21R-Ba7Ca2Mn5O20 was studied in r2SCAN+U (remark: has imaginary modes), where its min. phonon freq. (imag. as negative) equals -29 cm-1, its high-frequency edge of the phonon DOS equals 901 cm-1 and its highest Γ-point LO phonon wavenumber equals 897 cm-1. Within r2SCAN+rVV10, Ta(NH3)3F5 (#14) is found to have a cell volume per atom of 8.1 Å3/atom. RhAs2 (rhodium diarsenide) (#14) was studied in r2SCAN with spin–orbit coupling (remark: The undoped crystal's own electrons and holes change the coefficient by 10 μV/K or more up to 10¹⁹ per cm³ at 600 K and up to 10²⁰ at 900 K, and the second set's often at heavier doping and lower temperature too. Those values hang on the gap, and on giving electrons and holes the same relaxation time. r2SCAN usually makes a gap too narrow. HSE06 gives these bands a gap of 0.68 eV), where its intrinsic Seebeck coefficient at room temperature equals -12 μV K⁻¹, its intrinsic Seebeck coefficient at 600 K equals 72 μV K⁻¹ and its intrinsic Seebeck coefficient at 900 K equals 72 μV K⁻¹. Within r2SCAN+rVV10, HgGa4Sb4Te (#160) (remark: without LO-TO splitting) is found to have a highest phonon wavenumber at q = 0 (without LO–TO splitting) of 225 cm-1. Within hybrid DFT (HSE06), BaLa2Cr2O7 (I4/mmm) is found to have an optical permittivity ε_opt of 4.71, an index of refraction of 2.17, a birefringence of 0.046, a normal-incidence reflectance below the band gap of 0.136 and an electronic polarizability αe of 20.8 Å³ per formula unit. Within r2SCAN with spin–orbit coupling, YZnPO (#166) is found to have an intrinsic a-axis thermopower at 900 K of 265 μV K⁻¹ and an undoped c-axis Seebeck coefficient at 900 K of -877 μV K⁻¹. ZnBeGe2N4 (#82) was studied in DFT (r2SCAN), where its 11 component of the elastic stiffness tensor in Voigt notation equals 295 GPa, its 12 component of the elastic stiffness tensor in Voigt notation equals 138 GPa, its 13 component of the elastic stiffness tensor in Voigt notation equals 149 GPa, its 33 component of the elastic stiffness tensor in Voigt notation equals 314 GPa, its 44 component of the elastic stiffness tensor in Voigt notation equals 172 GPa and its 66 component of the elastic stiffness tensor in Voigt notation equals 164 GPa. Ba2Ge (#62) was studied in HSE06 with spin–orbit coupling, where its c-axis electrical conductivity per relaxation time σ/τ of the undoped material at room temperature equals 0.00083 ×10¹⁸ per Ω m s, its c-axis electrical conductivity per relaxation time σ/τ of the undoped material at 600 K equals 0.067 ×10¹⁸ per Ω m s and its c-axis electrical conductivity per relaxation time σ/τ of the undoped material at 900 K equals 0.41 ×10¹⁸ per Ω m s. N-type carriers in CuCo4GaS8 (#216) was studied in r2SCAN with spin–orbit coupling (remark: The undoped crystal's own electrons and holes change the coefficient by 10 μV/K or more up to 10¹⁸ per cm³ at 600 K and up to 10¹⁹ at 900 K, and the second set's often at heavier doping and lower temperature too. Those values hang on the gap, and on giving electrons and holes the same relaxation time. r2SCAN usually makes a gap too narrow. HSE06 gives these bands a gap of 1.56 eV), where its Seebeck coefficient at room temperature and a carrier concentration of 1e+18 cm⁻³ equals -673 μV K⁻¹, its Seebeck coefficient at room temperature and a carrier concentration of 1e+19 cm⁻³ equals -476 μV K⁻¹, its Seebeck coefficient at room temperature and a carrier concentration of 1e+20 cm⁻³ equals -281 μV K⁻¹ and its Seebeck coefficient at room temperature and a carrier concentration of 1e+21 cm⁻³ equals -109 μV K⁻¹. Within DFT (r2SCAN), RbZn4P3 (#123) (calculated at 300 K) is found to have an ω at 50% κph accumulation of 49 cm-1 and an ω at 90% κph accumulation of 142 cm-1. BaAl2S4 (barium thioaluminate) (#97) (calculated at 600 K) was studied in r2SCAN+rVV10, where its Λ_median of heat-carrying phonons equals 6.8 nm, its median velocity of the phonons responsible for heat conduction equals 2.7 km/s and its median τ of heat-carrying phonons equals 2.8 ps. Within r2SCAN+rVV10, Cs6K3AlSb4 (#194) (calculated at 300 K) is found to have a cubic force at classical thermal amplitudes (% of harmonic) of 27, a four-phonon scattering as a percentage of all scattering of heat-carrying phonons of 15 and a percentage of κ_lat carried by phonon coherences of 21.